Computed values

tetragonal Mg5AgZn2 (space group I4/mcm) by WC (remark: doubtful: it includes the strain energy of another functional's geometry) → ΔEf -0.10 eV per atom
ZrCrGe (space group P-62m) by DFT (PBEsol) → ΔEf -0.52 eV per atom
triclinic Y2CuS2Te2O14 (space group P-1) by optPBE-vdW → net magnetic moment μ 0.05 μB/atom
monoclinic ScCr2Te4 (space group C2/m), (010) face, 9.9 Å thick layer by DFT (PBEsol) → specific surface energy 0.71 J m-2
monoclinic GdSiO (space group C2/m), neutral oxygen self-interstitial (O_i), supercell size: 24 atoms by DFT (PBEsol) → total spin magnetic moment of the cell 0.000 μB, largest single-site spin moment (m_max) 6.823 μB
cubic PtGaGe (space group F-43m), substitutional copper impurity at the platinum site (Cu_Pt), 1 out of 8 by PET-OMat-S (machine-learned potential) → substitutional energy 1.45 eV
CaYPt2 (space group P4/mmm), (110) surface, 7.3 Å film by r2SCAN meta-GGA → mean NN distance 2.911 Å, distance between the top and bottom atomic planes of the slab 5.043 Å, minimum nearest-neighbour distance 2.808 Å
Hf5Ti3C8 (space group C2/m) by PET-OMat-S (machine-learned potential) → volume per atom 12.4 Å3/atom